Calculated properties

Formula	Space group	Method	Remark	Formation enthalpy [eV/atom]
PdSc2Si2	C2/m	PBEsol	-	-0.99
In2Ni3Te2	C2/m	PET-OMat-S (machine-learned potential)	-	-0.20
CdLiCsSe2	Cm	PBEsol	doubtful: it relaxed to a cell whose proportions differ from the given one's by over 8%	-1.04
Mg3Dy	Fm-3m	MACE-MPA-0 (machine-learned potential)	not the ground state	-0.07
CaLi2Ga	Fm-3m	r2SCAN	-	-0.24
PdTiGe	P-6m2	SCAN	doubtful: it includes the strain energy of another functional's geometry	-0.77
MoSeTe	Pm	optB88-vdW	doubtful: it includes the strain energy of another functional's geometry	-0.32
VNa3SSe3	R3m	MS2	doubtful: it includes the strain energy of another functional's geometry	-0.95
Zn2CoFeZr8	I4/mmm	HSE06	doubtful	-0.16
LaSO	Cmce	r2SCAN	-	-2.95
Li3SbS4 (lithium thioantimonate)	I4/mmm	mBEEF	-	-0.80
Ir10VTa	Imm2	PET-OMat-S (machine-learned potential)	-	-0.32